DFT results

Within PBE, a sheet of cobalt(II) chloride (CoCl₂) (uniaxial ε = +2% along the shortest lattice translation) is found to have an ionization energy of 6.29 eV.

A sheet of BiSbTe₃ was studied in HSE06 (remark: doubtful), where its ionization energy equals 5.43 eV.

A sheet of LiScCl₄ was studied in PBE, where its ionization energy equals 7.88 eV.

Within HSE06@PBE, a sheet of Sb3InSe2Te4 (remark: doubtful) is found to have an ionization energy of 5.16 eV.

Within PBEsol, a sheet of In₂GaSb₃S₉ (remark: doubtful) is found to have an ionization energy of 5.58 eV.

A sheet of As2Te2Se was studied in HSE06, where its ionization energy equals 5.28 eV.

A sheet of germanium monoselenide (GeSe) (uniaxial ε = +3% along the shortest lattice translation) was studied in HSE06@PBE, where its ionization energy equals 4.60 eV.

Within LDA, a sheet of ZrPtS₄ is found to have an ionization energy of 6.06 eV.

Within rSCAN, a sheet of MoTe2 is found to have an ionization energy of 5.11 eV.

A sheet of MgZnBr₄ (cell parameters taken from MgCdBr₄) was studied in LDA, where its ionization energy equals 7.39 eV.

Within PBE, a sheet of Zn₂NBr (remark: doubtful) is found to have an ionization energy of 4.25 eV.

A sheet of Hf3Se5S (+1.6% biaxial strain in its plane) was studied in HSE06@PBE, where its ionization energy equals 6.28 eV.

A sheet of TiSeTe was studied in r2SCAN (remark: doubtful), where its ionization energy equals 5.35 eV.

Within LDA, a sheet of HfS2 is found to have an ionization energy of 6.40 eV.

Within PBE, a sheet of Hf3S4Se2 (+1% uniaxial strain in its plane, at right angles to a shortest lattice vector) is found to have an ionization energy of 5.95 eV.

A sheet of W3MoSe8 was studied in PW91, where its ionization energy equals 5.23 eV.

A sheet of antimony(III) telluride (Sb₂Te₃) (biaxial strain ε∥ = -1.5%) was studied in PBE, where its ionization energy equals 4.98 eV.

Within r2SCAN, a sheet of AuBr is found to have an ionization energy of 5.64 eV.

Within PBEsol+SOC, a sheet of ScGe₂SbS₅ (biaxial strain ε∥ = +1.5%) (remark: doubtful) is found to have an ionization energy of 6.50 eV.

A sheet of Al2InGaTeSe3 (-1% biaxial strain in its plane) was studied in PBE (remark: doubtful), where its ionization energy equals 5.70 eV.

Within HSE06@PBE, a sheet of BiSb₃Te₆ is found to have an ionization energy of 5.13 eV.

Within HSEsol, a sheet of bismuth (Bi) (remark: doubtful: the k-points may have missed a band edge, or a crossing of bands) is found to have an ionization energy of 4.20 eV.

A sheet of gallium(II) sulfide (GaS) was studied in HSE06@PBE, where its ionization energy equals 6.73 eV.

Within PBEsol, a sheet of ZrHf₃S₈ is found to have an ionization energy of 6.41 eV.